In-site-doped In2O3 (Ia-3) with [Re]/([Re] + [In]) = 3.12% (9.5×10²⁰ cm⁻³) (periodic supercell, dopant charge state q = 0, site next to 6 O, undoped r2SCAN cell parameters, site point group -3, SOC not included) was studied in LAK on r2SCAN geometries (remark: not checked against measurements; one dopant per cell can't show mixed charge states), where its no. of mobile electrons per dopant atom equals 1.

A barium–tantalum defect pair (BaHf–TaHf) in baddeleyite-type HfO2 (charge -2, spin 1/2, about C1 symmetry, nucleus: O with 1 Hf at 1.99 Å, 1 Ta at 1.99 Å and 1 Ba at 2.55 Å, 1.99 Å from the atom with the most spin) was studied in HSE06 hybrid DFT, where its oxygen-17 hyperfine interaction tensor eigenvalue closest to zero equals -2.42 MHz, its principal component of A(¹⁷O) with the second-largest magnitude equals 8.68 MHz, its ¹⁷O HFC principal value Aii (greatest in magnitude) equals 10.1 MHz and its core correction A1c to the ¹⁷O Fermi-contact hyperfine coupling equals 0.83 MHz.

Within LAK on r2SCAN geometries, a Zn atom (with a share of the trapped electrons; neighbours O at 2.00, 2.03 and 2.06 Å; nearest metal Zn at 2.53 Å; 1.88 Å from the defect) at an O vacancy holding one H (charge -1; as H on metal; the missing O was bonded to 4 Zn; nearest metals Zn at 1.7 Å, Zn at 1.8 Å, Zn at 1.9 Å, Zn at 2.1 Å and Zn at 3.2 Å) in In-Zn-O in the amorphous phase (In:Zn at. ratio 1:5) (remark: such values missed their lab check; a learned potential made the glass; it may ionize in a larger cell; metals trap two of the electrons, and in HSE06 such forms are almost never as stable as charge +1) is found to have a ⁶⁷Zn C_Q of -12.8 MHz and an asymmetry parameter η of the electric field gradient tensor of 0.22.

An O atom (neighbours Zn at 1.90 Å (which has 4 O), Zn at 1.95 Å (4 O), Zn at 1.97 Å (4 O), Zn at 2.10 Å (4 O); 3.32 Å from the defect) at an O vacancy with one H 2.2 Å away (charge 0; as H on metal; the missing O was bonded to 4 Zn; the metals nearest to the vacant site are Zn at 1.5 Å, Zn at 2.3 Å, Zn at 2.9 Å, Zn at 3.1 Å and Zn at 3.2 Å) in amorphous oxide with a metal composition of In:Ga:Zn = 1:1:4 was studied in LAK on r2SCAN geometries (remark: not checked against measurements; a learned potential made the glass; it may ionize in a larger cell; this form is never the stable one in HSE06), where its ¹⁷O Fermi contact term equals -45.8 MHz, its oxygen-17 principal hyperfine parameter A of smallest magnitude equals -39.4 MHz, its principal value of A(¹⁷O) with the second-largest magnitude equals -39.5 MHz and its largest-magnitude principal component of the oxygen-17 hyperfine interaction equals -58.3 MHz.

The reaction Al(CH3COO)2* + F* → AlF(CH3COO)2(g) at the added Al atom (originally bonded to 5 F) on α-AlF3(01-12) with an added AlF3 monomer (A = 1.92 nm² per surface cell) was studied in RPBE//r2SCAN+rVV10 (remark: not checked against measurements), where its energy change on desorption of the etch product equals 2.15 eV.

Within r2SCAN+rVV10//rev-vdW-DF2, N2H4 adsorbed at Ru(10-15) with 1.2 nm⁻² of pre-adsorbed chd (1.69 nm² cell, chd: 1,3-cyclohexadiene) (remark: the same calculation in rev-vdW-DF2 missed its lab check on clean surfaces; the clean surface's cell may differ in width) is found to have a weakening of adsorption relative to the clean surface (positive if weaker) of 0.47 eV.

Rh(CH2CHCH2)(CO)2 adsorbed on Si-terminated MnP-type RhSi(011) (axes b < a < c) precovered with 7.6 I per nm² (lateral cell area: 1.58 nm²) was studied in RPBE//rev-vdW-DF2 (remark: the same calculation in rev-vdW-DF2 missed its lab check on clean surfaces; an adsorbed state may be short-lived; it binds differently on the clean surface), where its weakening of adsorption relative to the clean surface (positive if weaker) equals 1.39 eV.

Within ωB97M-V//ωB97X-D3(BJ), the gas-phase reaction GaF3 + CH3SH → Ga(CH3S)F2 + HF is found to have an Eckart tunneling coefficient of the highest-lying transition state at 100 °C of 1, an Eckart tunneling coefficient of the highest-lying transition state at 200 °C of 1, an Eckart tunneling coefficient of the highest-lying transition state at 300 °C of 1 and an Eckart tunneling coefficient of the highest-lying transition state at 400 °C of 1.

Within HSE06 hybrid DFT, a rhodium-for-carbon substitution (RhC) in Si2CN4 [Aea2, no. 41] is found to have a dNN(Rh–N) at q = -2 of 1.76 Å, a magnitude of the Rh displacement from its lattice site for defect charge -2 of 1.24 Å, a dNN(Rh–N) at q = -3 of 1.82 Å and a magnitude of the Rh displacement from its lattice site for defect charge -3 of 1.28 Å.

Within harmonic transition-state theory on r2SCAN+rVV10//rev-vdW-DF2, the reaction H2O* + O* → 2 OH* on Si-terminated HfSi(210) (axes b < c < a) (remark: the same calculation in rev-vdW-DF2 missed its lab check on barriers) is found to have a log₁₀(k1/s⁻¹), forward step, per site with θ = 1 for each adsorbed reactant, T = 200 °C of 7.9, a log₁₀(k1/s⁻¹), forward step, per site with θ = 1 for each adsorbed reactant, T = 300 °C of 8.6, a log₁₀(k1/s⁻¹), forward step, per site with θ = 1 for each adsorbed reactant, T = 400 °C of 9.1 and a log₁₀(k_−1/s⁻¹), reverse step, per site with θ = 1 for each reacting adsorbate, T = 300 °C of 9.4.

An iron-for-molybdenum substitution (FeMo) in 2H-MoTe2 was studied in r2SCAN+rVV10 with HSE06 band edges (remark: such peaks were too low in GaN; this method missed its lab check on levels), where its luminescence peak if a centre of charge -1 captures a hole radiatively equals 0.72 eV.

Within PBEsol on r2SCAN geometries, antimony diffusing by the vacancy mechanism in Ti2N [P42/mnm, no. 136] (occupying the Ti lattice site, associated with a missing Ti atom) (remark: the same calculation in r2SCAN missed its lab check; may not be converged with the cell's size) is found to have an activation energy of diffusion at a fixed vacancy concentration of 0.39 eV.